Computed values

When an unsupported 5-cation-layer (111) slab cleaved from ferroelectric o-Hf0.5Zr0.5O2 (Pca21) (polar axis c, Hf and Zr in alternate planes, 1×2 cell, with 3 × (OH⁻ added on the positive face and H⁺ added on the negative face) per 91 Å² cell) is calculated with LDA on r2SCAN+rVV10 geometries (remark: not checked against measurements; sensitive to the arrangement of H), the electron potential energy in vacuum outside the positive polar surface minus that outside the negative one is 0.72 eV.

We ran PBEsol on r2SCAN+rVV10 geometries on an unsupported 8-cation-layer (011) slab cleaved from ferroelectric o-ZrO2 (Pca21) (polar axis c, with 1 HF taken up on each face per 38 Å² cell) (remark: not checked against measurements; it may have no barrier to the lower form; sensitive to the arrangement of H; only metastable) and found that its electron potential energy in vacuum outside the positive polar surface minus that outside the negative one is -1.64 eV.

When an unsupported 8-cation-layer (011) slab cleaved from ferroelectric o-HfO2 (Pca21) (polar axis c, with 1 HCl taken up on each face per 37 Å² cell) is calculated with LDA on r2SCAN+rVV10 geometries (remark: not checked against measurements; it may have no barrier to the lower form; sensitive to the arrangement of H; only metastable), the electron potential energy in vacuum outside the positive polar surface minus that outside the negative one is -2.10 eV.